Simulation summary

We ran LDA on FePd5 (Cmmm, no. 65) and found that its net magnetic moment is 0.79 μB per atom.
We ran DD-RSH-CAM on NaGdRuH6 (F-43m, no. 216) and found that its net magnetic moment is 0.78 μB per atom.
We ran PBEsol on Pu3Ge (P4mm, no. 99) and found that its net magnetic moment is 0.00 μB per atom.
We ran rVV10 on C8H24N6NiO4 (P-1, no. 2) and found that its net magnetic moment is 0.05 μB per atom.
We ran PBEsol on FeCo2Ni (P2/m, no. 10) and found that its net magnetic moment is 1.59 μB per atom.
We ran vdW-DF-C09 on TiAg2Pt (P4/mmm) and found that its net magnetic moment is 0.27 μB per atom.
We ran PBEsol on MnRu5Co6 (Cmmm) (on the lattice of MnFe5Co6) and found that its net magnetic moment is 0.05 μB per atom.
We ran r2SCAN on MnB4 (Pnnm, no. 58) (+3% isotropic strain within the (100) plane) and found that its net magnetic moment is 0.15 μB per atom.
When MnV5Cr2 (I4/mmm, no. 139) (fixed TiV5Cr2 cell) is calculated with PBEsol, the net magnetic moment is 0.00 μB per atom.
We ran r2SCAN on MgNi2O5 (Cmcm, no. 63) ((110)-layered antiferromagnetic order) and found that its net magnetic moment is 0.00 μB per atom.
We ran HSE06 on W5CoRu5Pt (Imm2) (on the lattice of Nb5CoRu5Pt) and found that its net magnetic moment is 0.31 μB per atom.
When La3MnAlS7 (P6_3, no. 173) ((0001)-layered antiferromagnetic order) is calculated with LDA+U, the net magnetic moment is 0.00 μB per atom.
When Hf3Mn4Al (R-3m, no. 166) is calculated with PBEsol+SOC, the net magnetic moment is 0.61 μB per atom.
We ran PBEsol+SOC on NdPd2Sn2 (I4/mmm, no. 139) (fixed NdPd2Ge2 cell) and found that its net magnetic moment is 0.68 μB per atom.
When Fe7Ni3 (C2/m, no. 12) (under uniaxial strain of +2% in the [001] direction) is calculated with HSE06, the net magnetic moment is 2.28 μB per atom. Measurements on unstrained Fe0.7Ni0.3 (alloy, fcc, Fm-3m) find a saturation moment per atom of 1.16 μB (powder, 5 K, 5 μm single-crystal particles, magnetization curve extrapolation).
When CoPt2 (I41/amd) (spins alternating (110) planes) is calculated with PBEsol, the net magnetic moment is 0.00 μB per atom.